crystal & case & theory & remark & quadrupole coupling C_Q of ¹⁷O [MHz] & field-gradient asymmetry η \\
\hline
a-InGaZnO₄ cooled at a rate of 270 × 10¹² K/s & O atom (bonded to 1 In, 2 Ga and 1 Zn; 2.67 Å from the defect) at an O vacancy (charge +2; the missing O was bonded to 2 In, 1 Ga and 1 Zn; nearest metals In at 2.3 Å, Zn at 2.5 Å, In at 3.0 Å, Ga at 3.3 Å and Ga at 3.4 Å) & r²SCAN & such values missed their lab check; a learned potential made the glass; includes a lasting rearrangement of the glass & 1.35 & 0.50 \\